Simulation summary

TASK on r2SCAN geometries predicts that MgZnO<sub>2</sub> (Pmc2₁) with 3.12% Sn on the Mg site, 6.6×10²⁰ Sn atoms/cm³ (chemically ordered alloy, periodic neutral impurities, r2SCAN lattice of the undoped host, spin-orbit coupling neglected) (remark: not checked against measurements; one dopant per cell can't show mixed charge states) has a ratio of free-carrier concentration in the host bands to dopant concentration of 0.00.
r²SCAN gives BP (F-43m) with O on 6.25% of the P sites (2.7×10²¹ cm⁻³) (periodic array of neutral dopants, at the undoped r2SCAN lattice, site symmetry 3m, no spin-orbit coupling) (remark: not checked against measurements; one dopant per cell can't show mixed charge states) a ratio of free-carrier concentration in the host bands to dopant concentration of 0.00.
HSE06 on r2SCAN geometries predicts that MgZnO<sub>2</sub>(Pmc21):Ge_Zn 12.5%, 2.6×10²¹ cm⁻³ (chemically ordered alloy, supercell of neutral dopants, lattice constants from undoped r2SCAN, m dopant site, SOC not included) (remark: not checked against measurements; the host is distorted throughout the cell; another form is close in energy, and other methods may prefer it; one dopant per cell can't show mixed charge states) has a ratio of free-carrier concentration in the host bands to dopant concentration of 0.00.
r2SCAN on r2SCAN+rVV10 geometries predicts that 2H-MoS<sub>2</sub> (P63/mmc) with 6.25% of the S atoms replaced by Te (2.3×10²¹ cm⁻³) (layered bulk crystal, periodic neutral dopants, pristine r2SCAN+rVV10 cell, no SOC) (remark: not checked against measurements) has a ratio of free-carrier concentration in the host bands to dopant concentration of 0.00.
TASK on r2SCAN geometries gives InP:Y (F-43m, [Y] = 1.2×10²¹ cm⁻³, 6.25% of the In sublattice) (periodically arranged neutral impurities, cell dimensions from r2SCAN+rVV10 for the undoped crystal, no spin-orbit interaction) (remark: not checked against measurements) a ratio of free-carrier concentration in the host bands to dopant concentration of 0.00.
r²SCAN gives Ga-site-doped GaSb (F-43m) with 5.5×10²⁰ Sc atoms per cm³ (3.12% of that sublattice) (periodically arranged neutral impurities, cell dimensions from r2SCAN+rVV10 for the undoped crystal, no spin-orbit interaction) (remark: not checked against measurements) a ratio of free-carrier concentration in the host bands to dopant concentration of 0.00.
TASK on r2SCAN+rVV10 geometries gives 2H-MoSe<sub>2</sub> (P63/mmc) with 6.25% of the Se atoms replaced by S (2.0×10²¹ cm⁻³) (layered bulk crystal, periodic neutral dopants, pristine r2SCAN+rVV10 cell, no SOC) (remark: not checked against measurements) a ratio of free-carrier concentration in the host bands to dopant concentration of 0.00.
LAK on r2SCAN geometries predicts that Ge-doped cubic SrTiO<sub>3</sub> (Pm-3m) with 3.7% of the Ti sites substituted (6.2×10²⁰ cm⁻³) (without spin-orbit coupling, periodic arrangement of neutral dopant atoms, undoped bulk r2SCAN cell dimensions) (remark: not checked against measurements) has a ratio of free-carrier concentration in the host bands to dopant concentration of 0.00.
r²SCAN predicts that 4H-SiC:S (P63mc, 1.56% of Si sites, [S] = 7.6×10²⁰ cm⁻³) (neutral periodic dopants at a hexagonal site (4 C neighbours), undoped r2SCAN lattice, m site symmetry, no spin-orbit) (remark: not checked against measurements; another form is close in energy, and other methods may prefer it; one dopant per cell can't show mixed charge states) has a ratio of free-carrier concentration in the host bands to dopant concentration of 0.00.
TASK on r2SCAN+rVV10 geometries predicts that 2H-MoTe<sub>2</sub> (P63/mmc) with 6.25% of the Te atoms replaced by Br (1.6×10²¹ cm⁻³) (bulk vdW solid, neutral dopant array, undoped-host lattice parameters from r2SCAN+rVV10, site point group m, SOC off) (remark: not checked against measurements; another form is close in energy, and other methods may prefer it; one dopant per cell can't show mixed charge states) has a ratio of free-carrier concentration in the host bands to dopant concentration of 0.00.
LAK on r2SCAN geometries predicts that Zn-site-doped ZnTe (F-43m) with 2.8×10²⁰ Ga atoms per cm³ (1.56% of that sublattice) (periodically arranged neutral impurities, cell dimensions from r2SCAN+rVV10 for the undoped crystal, no spin-orbit interaction) (remark: not checked against measurements; one dopant per cell can't show mixed charge states) has a ratio of free-carrier concentration in the host bands to dopant concentration of 0.00.
r²SCAN gives bulk GaN (P63mc) in which tin occupies 6.25% of the nitrogen positions (impurity density 2.7×10²¹ cm⁻³) (without spin-orbit coupling, periodic arrangement of neutral dopant atoms, undoped bulk r2SCAN cell dimensions) (remark: not checked against measurements; one dopant per cell can't show mixed charge states) a ratio of free-carrier concentration in the host bands to dopant concentration of 0.00.
LAK on r2SCAN+rVV10 geometries predicts that 2H-stacked WSe<sub>2</sub> (P63/mmc) in which sulfur substitutes for 2.08% of the selenium atoms (impurity density 6.7×10²⁰ cm⁻³) (layered bulk crystal, periodic neutral dopants, pristine r2SCAN+rVV10 cell, no SOC) (remark: not checked against measurements) has a ratio of free-carrier concentration in the host bands to dopant concentration of 0.00.
HSE06 on r2SCAN geometries predicts that R3m InGaZnO<sub>4</sub> with 25% of the Ga atoms replaced by Sb (3.1×10²¹ cm⁻³) (crystal with separate Ga and Zn layers, neutral dopants in a periodic supercell, undoped r2SCAN lattice parameters, C<sub>s</sub> site symmetry, without SOC) (remark: not checked against measurements; one dopant per cell can't show mixed charge states) has a ratio of free-carrier concentration in the host bands to dopant concentration of 0.00.
LAK on r2SCAN geometries predicts that Si-substituted cubic SrTiO<sub>3</sub> (Pm-3m) ([Si] = 2.1×10²¹ cm⁻³, 12.5% of Ti sites) (without spin-orbit coupling, periodic arrangement of neutral dopant atoms, undoped bulk r2SCAN cell dimensions) (remark: not checked against measurements) has a ratio of free-carrier concentration in the host bands to dopant concentration of 0.00.
TASK on r2SCAN geometries predicts that Nb_Ge-doped rutile-type GeO<sub>2</sub> (P42/mnm) at 6.25% Ge-site occupancy (2.2×10^21 cm^-3) (without spin-orbit coupling, periodic arrangement of neutral dopant atoms, undoped bulk r2SCAN cell dimensions) (remark: not checked against measurements; one dopant per cell can't show mixed charge states) has a ratio of free-carrier concentration in the host bands to dopant concentration of 0.00.
r²SCAN predicts that α-Ga<sub>2</sub>O<sub>3</sub> (R-3c) with 1.56 at.% of the Ga sublattice occupied by Mo (6.5×10^20 cm^-3) (without spin-orbit coupling, periodic arrangement of neutral dopant atoms, undoped bulk r2SCAN cell dimensions) (remark: not checked against measurements; one dopant per cell can't show mixed charge states) has a ratio of free-carrier concentration in the host bands to dopant concentration of 0.00.
r2SCAN on r2SCAN+rVV10 geometries gives 2H-MoTe<sub>2</sub> (P63/mmc) with 6.25% of the Te atoms replaced by F (1.6×10²¹ cm⁻³) (bulk vdW solid, neutral dopant array, undoped-host lattice parameters from r2SCAN+rVV10, site point group 3m, SOC off) (remark: not checked against measurements; another form is close in energy, and other methods may prefer it; one dopant per cell can't show mixed charge states) a ratio of free-carrier concentration in the host bands to dopant concentration of 0.00.